crystal & system & theory & remark & BDE at 0 K [eV] \\
\hline
the gas-phase dissociation ScCl2(NHtBu) → ScCl(NHtBu) + Cl & - & ωB97M-V//ωB97X-D3(BJ) & not checked against measurements & 5.34 \\
gas-phase dissociation Sn(OH)(Me-amd) → Sn(Me-amd) + OH & Me-amd: N,N'-dimethylacetamidinato & CCSD(T)//ωB97X-D3(BJ) & not checked against measurements & 3.97 \\